First-principles data

HSEsol predicts that the (11-20) surface of VTlF2 (R-3m) (4.9 Å film) (remark: doubtful: this k-mesh is coarse for a metal) has an E$_{vac}$ − E$_F$ of 2.95 eV.

PBEsol+DMFT predicts that NbIrZn (P$\bar{6}$2m) has a largest lasting magnetic moment of any d shell in the paramagnetic regime of 0.129 Bohr magnetons and a maximum equal-time d-shell moment of 1.742 Bohr magnetons.

r²SCAN+SOC predicts that a Li$_2$MgIn(110) slab (Fm$\bar{3}$m) (9.4 Å film) has a density of states within about 0.2 eV of the Fermi energy of 0.425 states/eV per atom.

Experiment gives FeTaO4 (P42/mnm) an ordered moment of 2.96 μB (for Fe, 77 K). r2SCAN meta-GGA gives FeTaO$_4$ (C2/m) a maximum atom-resolved spin moment of 4.149 Bohr magnetons and a median ħω of optical transitions of 6.578 eV.

HISS predicts that a Sc$_2$MoO$_6$(001) slab (P4$_2$/mnm) (13.9 Å film) (remark: doubtful: it includes the strain energy of another functional's geometry) has a surface formation energy of 1.52 J/m².

vdW-DF3-opt1 gives Cd$_\text{Te}$ in hexagonal GaTe (1 in 16) a substitution energy E$_{sub}$ of 2.03 eV.

r2SCAN meta-GGA predicts that a Zr$_2$Ni$_2$Sn(100) slab (P4$_2$/mnm) (7.0 Å film) has an avg. NN distance r$_{NN}$ of 2.569 Å, a z$_{max}$ − z$_{min}$ of the slab's atomic positions of 5.755 Å and a minimum distance between any two atoms of 2.468 Å.

rVV10 predicts that Cu$_2$HfSe$_3$ (P2$_1$/m) has an effective mass of electrons of 0.44 m_0.

HSE06 hybrid DFT gives Lu$_\text{W}$ in hexagonal WC (1 in 18) (remark: doubtful: the average over energy may be far from the value at the Fermi level itself, and can even change the other way) a density of states within about 0.4 eV of the Fermi energy of 0.229 states/eV per atom.

r2SCAN meta-GGA gives Ga$_\text{Zn}$ in ordered ZnSnP$_{0.5}$Sb$_{1.5}$ (C2) (1 in 8) a unit-cell edge length a of 13.75 Å, a lattice constant b of 6.190 Å, a lattice parameter c of 6.175 Å, an average distance from the dopant site to its 4 nearest neighbors of 2.610 Å and an atomic volume change ΔΩ/Ω$_0$ of 1.098 %.

DFT (PBEsol) predicts that neutral V$_\text{Si}$ in SiBi$_3$O$_7$ (P6$_3$) (44-atom cell) has a density of states within about 0.4 eV of the Fermi energy of 0.108 states/eV per atom.

HSE06 hybrid DFT gives an Au$_5$Ag$_4$Zn$_4$(110) slab (I4/m) (21.3 Å film) a theoretical bandgap energy of 0.00 eV.

DFT-LDA predicts that As substituting for S (site 3 of 6) in Ge3Bi2S6 (Cm) (1 in 18) (remark: doubtful: it includes the strain energy of another functional's geometry) has a substitution energy E$_{sub}$ of 0.51 eV.

HISS predicts that the (001) surface of ScGa2AlO6 (C2/c) (7.7 Å film) has an ionization energy of 8.16 eV.

PET-OMat-S (machine-learned potential) gives Sr$_3$Au$_6$Zn$_3$Al$_2$Ga (F222) a shear modulus (VRH average) of 13.88 GPa, a modulus of elasticity (Hill average) of 38.80 GPa, a maximum phonon frequency at Γ (simulation cell) of 230.6 cm-1, an excess enthalpy over a mechanical mixture of I$\bar{4}$m2 SrAu$_2$ZnGa and I$\bar{4}$m2 SrAu$_2$ZnAl of -1.486 meV atom⁻¹, a polycrystalline Poisson's ratio ν (Hill average) of 0.397 and a polycrystalline longitudinal elastic wave velocity v$_l$ of 3.034 km s⁻¹.

HSE06 hybrid DFT gives Sb$_\text{Sn}$ in ordered BaIrSn$_{0.5}$Si$_{0.5}$ (P4mm) (1 in 4) a density of states within about 0.4 eV of the Fermi energy of 0.480 states/eV per atom.

r²SCAN+D3(BJ) gives Pt$_\text{Pd}$ (next to 10 Cu and 2 Pd) in Pd$_5$Cu$_7$ (C2/m) (6.67% Pt) a density of states within about 0.4 eV of the Fermi energy of 0.470 states/eV per atom.

HSE06 hybrid DFT predicts that Ge substituting for Sb in InAlPSb (Pmc21) (1 in 8) has a theoretical max. energy gap near E$_F$ of 0.689 eV and a theoretical ε(lowest unoccupied) − ε(highest occupied) of 0.000 eV.

HSE06 hybrid DFT predicts that ordered Sr$_{1.5}$Ca$_{2.5}$NiS$_6$ (R32) has a formation energy per atom of -1.60 eV atom⁻¹.

DFT-LDA gives a LaAgCuGe$_2$(100) slab (I$\bar{4}$m2) (6.4 Å film) (remark: doubtful) a density of states within about 0.2 eV of the Fermi energy of 0.523 states/eV per atom.

PET-OMat-S (machine-learned potential) gives a neutral Ag vacancy in Ag4Br3I (I-42m) (32-atom cell, from the pure elements) a formation energy of 0.32 eV.

r2SCAN meta-GGA predicts that ordered In$_{0.25}$Al$_{0.375}$Ga$_{0.375}$P$_{0.75}$Sb$_{0.25}$ (Cm) (remark: doubtful: the gap is so narrow that the bands may be inverted) has a m$_h$* (harmonic average over directions) of 0.245 m_0.

r2SCAN meta-GGA predicts that a Sc$_6$As$_2$S(110) slab (C2/m) (14.1 Å film) has a surface formation energy of 1.49 J/m².

r2SCAN meta-GGA gives neutral Cu$_\text{Al}$ in Cu$_7$Al (Fm$\bar{3}$m) (32-atom cell) a density of states within about 0.4 eV of the Fermi energy of 0.283 states/eV per atom.

DFT (PBEsol) predicts that TiTaFeCo (F$\bar{4}$3m) has a C12 of 163.7 GPa, a C44 of 70.43 GPa, a maximum atom-resolved spin moment of 1.035 Bohr magnetons, a polycrystalline Poisson's ratio ν (Hill average) of 0.348, a polycrystalline longitudinal elastic wave velocity v$_l$ of 5.390 km s⁻¹ and a v$_t$ (polycrystal) of 2.604 km s⁻¹.

r2SCAN meta-GGA predicts that neutral H$_\text{i}$ in LaNiO$_6$At (P312) (27-atom cell) has a total magnetization of the cell of 1 Bohr magnetons.

r2SCAN meta-GGA predicts that neutral In$_\text{Sb}$ (4-fold site) in Au$_5$Ag$_2$In$_6$Sb$_2$ (P1) (30-atom cell) has a density of states within about 0.4 eV of the Fermi energy of 0.312 states/eV per atom.

HSE06 hybrid DFT gives an AmOCl(100) slab (P4/nmm) (9.9 Å film) a maximum atom-resolved spin moment of 5.394 Bohr magnetons.

HSE06 hybrid DFT predicts that ordered Sr$_{0.2}$Ca$_{0.8}$O (C2/m) has a minimum distance between any two atoms of 2.353 Å.

r2SCAN meta-GGA predicts that Cd2SeTe (I-42d) has a theoretical bandgap energy of 1.03 eV.

r²SCAN-L predicts that In substituting for Sn (6-fold site) in LaRh6Sn4 (P-6m2) (12.5% In) has a density of states within about 0.4 eV of the Fermi energy of 0.522 states/eV per atom.

SevenNet-0 (machine-learned potential) gives BiSO$_3$F (P2$_1$/m) a volume per atom of 17.7 Å³ per atom.